Simulation summary

(110) Ga2ScN3 surface [Cmc21], 9.7 Å thick film by r2SCAN+D3(BJ)-ATM+SOC (remark: doubtful: it includes the strain energy of another functional's geometry) → surface formation energy 1.7 J m-2
SnPdSe4 [C2/m], V_Sn×, relative to the pure elements, supercell of 36 atoms by HSE06+D3(BJ) (remark: doubtful: it includes the strain energy of another functional's geometry) → defect formation enthalpy ΔHf 3.6 eV
NiPt5As [Pmmm], Si_As, 1-in-4 replacement by DFT (PBEsol) → unit-cell parameter a 3.861 Å, unit cell dimension b 3.859 Å, lattice parameter c 7.066 Å, average distance from the dopant site to its 8 nearest neighbors 2.460 Å, per-atom volume change ΔV/V0 -0.958 %
GaMg3 [R-3m], V_Mg× (site 1 of 2), supercell size: 32 atoms, chemical potential limit: Mg-rich by BEEF-vdW (remark: doubtful: it includes the strain energy of another functional's geometry) → defect formation enthalpy ΔHf 0.5 eV
TaVCr4Mo2 [P-4m2] by vdW-DF-cx → theoretical Eg 0.0 eV
FePt3 [P63/mmc], (10-10) surface, 9.5 Å film by MEAM (force field) → surface formation energy 2.0 J m-2
orthorhombic perovskite barium titanium oxide, As_O (next to 2 Ti), 1-in-24 replacement by MACE-MPA-0 (machine-learned potential) → substitution energy 7.9 eV
(010) GaIn5Y6 surface [Cmmm], 15.6 Å thick film by DFT (PBEsol) → near-Fermi-level density of states (DOS, window half-width ≈ 0.2 eV) 0.711 states/eV per atom